Simulation summary

GaHg2CuTe4 in I-4 by DFT (PBEsol) -> G_VRH 18.98 GPa, Hill-averaged Young's modulus 50.36 GPa, elastic tensor component C11 64.56 GPa, elastic tensor component C12 40.66 GPa, elastic tensor component C13 40.64 GPa, elastic tensor component C33 62.31 GPa
Mo5MgS8 in F-43m, keeping the MgMo5Se8 lattice by DFT (r2SCAN) -> G_VRH 36.09 GPa, Hill-averaged Young's modulus 89.02 GPa, elastic tensor component C11 89.78 GPa, elastic tensor component C12 38.54 GPa, elastic tensor component C44 45.41 GPa
AlGa4N2As3 in Imm2 by PET-MAD-S 1.6 (machine-learned potential) -> volume 17.3 Å³ per atom
Hf11Mo in Immm by hybrid DFT (HSE06) -> calculated Eg 0.00 eV
TaY2As3O in Immm by SevenNet-0 (machine-learned potential) -> volume 21.7 Å³ per atom
Co8Fe in I4/mmm, +2% uniaxial strain parallel to [110] by EAM (force field) -> volume 11.2 Å³ per atom
AlBiO3 in P-3m1 by DFT (r2SCAN) -> volume 12.4 Å³ per atom
MnLaSb2 in P4/nmm, keeping the YMnSb2 lattice by DFT (PBEsol) -> mean distance to the closest neighbouring atom 2.850 Å, avg. NN distance at the La site (12 neighbors) 3.237 Å
AgScSe2 in P3m1 by DFT (PBEsol) -> average electron effective mass 0.77 m₀
Mo4RuNb3 in P4/mmm by PBEsol+DMFT -> calculated Eg 0.00 eV
Mn2CaO8 in P-3m1 by HSE06+D3(BJ) -> calculated smallest direct gap 2.938 eV
L10 iron platinum in P4/mmm, strained +1.5% in shear between [110] and [001] by PBEsol+DMFT -> max. long-lived d moment (PM state) 2.662 μB, highest instantaneous on-site magnetic moment of the d electrons 2.866 μB
Cd4RbP2As in R-3m by PET-OMat-S (machine-learned potential) -> min. optical phonon freq. at Γ (imag. as negative) 40.58 cm-1
In4Au2LuY in Amm2 by hybrid DFT (HSE06) -> volume 22.7 Å³ per atom
β-O in R-3m, +2% biaxial strain in the (0001) plane, other dimensions held by HSE06+D3 -> average electron effective mass 2.72 m₀
SrN6 in Fddd by PET-OMat-S (machine-learned potential) -> volume 15.6 Å³ per atom